When the Zr_Si–Ga_Si complex in quartz (SiO2) in P3_221 (net spin 2 μB at charge +1 and 1 μB at charge 0, in a metastable form at charge +1) is calculated with HSE06 + one-dimensional multiphonon theory (remark: the same atoms are lower as another defect; from an extrapolated curve; such values missed their lab check badly, and real capture can be far faster), the direct multiphonon-emission cross section for valence-band hole capture at 300 K, q = 0 is 2.1e-17 cm², the direct multiphonon-emission cross section for valence-band hole capture at 150 K, q = 0 is 1.5e-18 cm², the direct multiphonon-emission cross section for valence-band hole capture at 450 K, q = 0 is 7.9e-17 cm², the hole capture coefficient Cp at 300 K by direct multiphonon capture, initial charge state 0 is 1.2e-10 cm³/s and the Ea(σp) near 300 K, q = 0 before capture is 0.09 eV.
When the O_N–Li_Ga complex in GaN (net spin 1 μB at charge 0 and 0 μB at charge -1) is calculated with HISS + one-dimensional multiphonon theory with HSE06 coupling (remark: from an extrapolated curve; near or past the s-wave limit, so it only shows fast capture; such values missed their lab check badly, and real capture can be far faster), the direct multiphonon-emission cross section for valence-band hole capture at 300 K, q = -1 is 1.9e-14 cm².
When the O_i–V_Si complex in 4H-SiC (on the hexagonal site of Si, net spin 1 μB at charge +1 and 0 μB at charge 0) is calculated with HISS + one-dimensional multiphonon theory with HSE06 coupling (remark: the same atoms are lower as another defect; the spin is unsure; may be a broken-symmetry spin state; the carrier changes its orbital on the way; from an extrapolated curve; such values missed their lab check badly, and real capture can be far faster), the direct multiphonon-emission cross section for valence-band hole capture at 300 K, q = 0 is 1.9e-15 cm².
We ran HISS + one-dimensional multiphonon theory with HSE06 coupling on Pt_i in Si (net spin 1 μB at charge +1 and 0 μB at charge 0) (remark: from an extrapolated curve; near or past the s-wave limit, so it only shows fast capture; such values missed their lab check badly, and real capture can be far faster) and found that its direct multiphonon-emission cross section for valence-band hole capture at 300 K, q = 0 is 2.1e-13 cm².
When Si on Al's site in α-Al2O3 in R-3c (net spin 0 μB at charge +1 and 1 μB at charge 0) is calculated with DD-r2SCAN + one-dimensional multiphonon theory with HSE06 coupling (remark: one charge is never the lowest (negative U); from an extrapolated curve; other routes probably dominate; such values missed their lab check badly, and real capture can be far faster), the direct nonradiative multiphonon electron capture cross section at T = 300 K, initial charge state +1 is 1e-15 cm².
We ran HSE06 + one-dimensional multiphonon theory on the H_i–V_Ga complex in monoclinic Ga2O3 (on the Ga site with 4 O neighbours at a mean 1.84 Å, net spin 2 μB at charge +2 and 1 μB at charge +1) (remark: the same atoms are lower as another defect; the carrier changes its orbital on the way; one vibration describes it poorly; from an extrapolated curve; other routes probably dominate; such values missed their lab check badly, and real capture can be far faster) and found that its direct nonradiative multiphonon electron capture cross section at T = 300 K, initial charge state +2 is 3.4e-16 cm², its direct nonradiative multiphonon electron capture cross section at T = 150 K, initial charge state +2 is 3.3e-16 cm², its direct nonradiative multiphonon electron capture cross section at T = 450 K, initial charge state +2 is 3.3e-16 cm², its direct multiphonon rate coefficient for electron capture at T = 300 K into the defect with initial charge q = +2 is 7.6e-09 cm³/s and its apparent activation energy for thermally activated electron capture, from σn(T) near 300 K, capture at charge +2 is 0.00 eV.
We ran DD-r2SCAN + one-dimensional multiphonon theory with HSE06 coupling on V_Al in rhombohedral LaAlO3 (net spin 1 μB at charge 0 and 0 μB at charge -1) (remark: the same atoms are lower as another defect; one charge is never the lowest (negative U); the carrier changes its orbital on the way; from an extrapolated curve; near or past the s-wave limit, so it only shows fast capture; such values missed their lab check badly, and real capture can be far faster) and found that its direct multiphonon-emission cross section for valence-band hole capture at 300 K, q = -1 is 6.8e-14 cm².
When the H_i–Be_Al complex in AlN (net spin 1 μB at charge -1 and 0 μB at charge -2) is calculated with DD-r2SCAN + one-dimensional multiphonon theory with HSE06 coupling (remark: one charge is never the lowest (negative U); the pair isn't bound at some charges; from an extrapolated curve; other routes probably dominate; depends on where the coupling is taken; such values missed their lab check badly, and real capture can be far faster), the direct multiphonon-emission cross section for valence-band hole capture at 300 K, q = -2 is 3.5e-21 cm².
When the Cu_i–Sc_Hf complex in monoclinic HfO2 (net spin 1 μB at charge -1 and 0 μB at charge -2) is calculated with DD-r2SCAN + one-dimensional multiphonon theory with HSE06 coupling (remark: one charge is never the lowest (negative U); such values missed their lab check badly, and real capture can be far faster), the direct nonradiative multiphonon electron capture cross section at T = 300 K, initial charge state -1 is 2e-16 cm².
When Ca on Sn's site in rutile SnO2 in P42/mnm (net spin 3 μB at charge +1 and 2 μB at charge 0) is calculated with HSE06 + one-dimensional multiphonon theory (remark: the spin is unsure; the carrier changes its orbital on the way; from an extrapolated curve; such values missed their lab check badly, and real capture can be far faster), the direct multiphonon-emission cross section for valence-band hole capture at 300 K, q = 0 is 3.4e-16 cm², the direct multiphonon-emission cross section for valence-band hole capture at 150 K, q = 0 is 4.2e-17 cm², the direct multiphonon-emission cross section for valence-band hole capture at 450 K, q = 0 is 9.1e-16 cm², the hole capture coefficient Cp at 300 K by direct multiphonon capture, initial charge state 0 is 3.4e-09 cm³/s and the Ea(σp) near 300 K, q = 0 before capture is 0.07 eV.
We ran DD-r2SCAN + one-dimensional multiphonon theory with HSE06 coupling on Sb_Hf in ordered Hf0.5Zr0.5O2 in Pc (net spin 1 μB at charge -2 and 0 μB at charge -3, in a metastable form at charge -2) (remark: one charge is never the lowest (negative U); the same atoms are lower as another defect; from an extrapolated curve; such values missed their lab check badly, and real capture can be far faster) and found that its direct nonradiative multiphonon electron capture cross section at T = 300 K, initial charge state -2 is 6.8e-19 cm².
When the V_O–Na_Zn complex in ZnO (net spin 0 μB at charge +1 and 1 μB at charge 0) is calculated with HISS + one-dimensional multiphonon theory with HSE06 coupling (remark: one charge is never the lowest (negative U); such values missed their lab check badly, and real capture can be far faster), the direct multiphonon-emission cross section for valence-band hole capture at 300 K, q = 0 is 1.6e-22 cm².